BaY2O4 (Pnma): calculated and measured properties

Young's modulus. Calculations give 166 GPa with r2SCAN+rVV10 and 163 GPa with r2SCAN. In the lab it is 108 GPa (orthorhombic).

Lattice thermal conductivity at 300 K. Calculations give 5.3 W/(m K) with r2SCAN, 5.32 W/(m K) with Boltzmann equation in r2SCAN, 4.7 W/(m K) with Slack's formula on r2SCAN's elastic constants and 4.97 W/(m K) with Boltzmann equation in the hybrid HSE06, by the Boltzmann equation in HSE06. Experiment gives 3.1 W/(m K) (thermal conductivity, orthorhombic, 298 K).

Thermal expansion at 300 K. Calculations give 9.6 10⁻⁶/K with r2SCAN and 9.6 10⁻⁶/K with r2SCAN, quasi-harmonic to first order. Experiment gives 10.8 10⁻⁶/K (298 to 1273 K).